Calculated properties

lanthanum niobium selenide (LaNbSe4) (space group P2/c, #13)
functional: r²SCAN
mean first-shell distance at the Se site: 2.548 Å

calcium tungsten selenide (Ca2WSe5) (space group C2, #5)
functional: r²SCAN
mean first-shell distance at the Se site: 2.446 Å

ZrTiSe4Br4 (space group C2, #5)
functional: r2SCAN+D3(BJ)
mean first-shell distance at the Se site: 2.303 Å

beta-gallium(III) selenide
functional: r²SCAN
mean first-shell distance at the Se site: 2.430 Å

HAlSe2 (space group Cm, #8)
functional: PBEsol
mean first-shell distance at the Se site: 1.824 Å

titanium diselenide (TiSe2) (space group P2_1/c, #14)
functional: r²SCAN
mean first-shell distance at the Se site: 2.631 Å

Se (space group C2/m)
functional: rVV10
mean first-shell distance at the Se site: 2.317 Å